DFT results

Compound, Space group, Method, Result
beta-cobalt tetraborate, -, r²SCAN+U, mean spins with what they induce (Co) 3 μB
Ba₃CrSb₂O₉, P3̄m1, r²SCAN+U, volume 14 Å³ per atom